gas-phase ligand exchange Mo(N(CH3)2)4 + AlH3 → MoH(N(CH3)2)3 + AlH2(N(CH3)2) by ωB97X-D3(BJ) => Mo-N distance (reacting bond in the first reactant) 1.93 Å, Mo-N Mayer bond order (reacting bond in the first reactant) 0.96, Hirshfeld charge on the Mo in the first reactant 0.64 e, Al-H distance (reacting bond in the second reactant) 1.59 Å, Al-H Mayer bond order (reacting bond in the second reactant) 0.95, Hirshfeld charge on the Al in the second reactant 0.49 e
gas-phase protolysis Mo((CH3)3CN)2(N(CH3)2)2 + CH3OH → Mo((CH3)3CN)2(N(CH3)2)(CH3O) + HN(CH3)2 by ωB97X-D3(BJ) => Mo-N distance (reacting bond in the first reactant) 1.96 Å, Mo-N Mayer bond order (reacting bond in the first reactant) 0.81, Hirshfeld charge on the Mo in the first reactant 0.76 e, H-O distance (reacting bond in the second reactant) 0.96 Å, H-O Mayer bond order (reacting bond in the second reactant) 0.98